Computed values

According to HSE06+D3(BJ), VMoSSe3 (No. 156) has a theoretical band gap of 0.39 eV. At the HSE06 level, HfIrRh2 (P4/mmm) shows a theoretical band gap of 0.00 eV. At the HISS level, MgV2S4 (No. 12) (at the lattice parameters of MgV2Se4) shows a theoretical band gap of 1.79 eV. At the LDA level, Mg2CdC3N6 (No. 12) shows a theoretical band gap of 2.83 eV. At the HSE03 level, zinc-blende MgSe shows a theoretical band gap of 3.44 eV. In experiments on MgSe (F-43m), the band gap is 4.05 eV (zinc blende, 300 K). According to DD-RSH-CAM, zinc-blende AlAs (No. 216) has a theoretical band gap of 2.15 eV. In experiments on it, the band gap is 2.16 eV (cubic, indirect). According to HSE06, VPd (No. 51) (+1.5% axial strain in the [100] direction) has a theoretical band gap of 0.00 eV. According to HSE06, Cs2Rb2AuI2Cl (No. 10) has a theoretical band gap of 3.99 eV.